DFT results

| formula | symmetry | system | functional | remark | relative energy (rocksalt phase = 0) [meV atom⁻¹] |
|---|---|---|---|---|---|
| h-magnesium monoxide | P6₃/mmc, hexagonal | - | PBE+D3(BJ) | - | 101.4 |
| γ-germanium(II) telluride | - | - | WC | doubtful: it includes the strain energy of another functional's geometry | 2.18 |
| AgCl | Pm-3m | - | PBE+D3(BJ) | doubtful: it includes the strain energy of another functional's geometry | 107.4 |
| δ′-niobium(III) nitride | P6₃/mmc, hexagonal | input structure in space group P63/mmc | DFT-r2SCAN | doubtful: it includes the strain energy of another functional's geometry | -217.4 |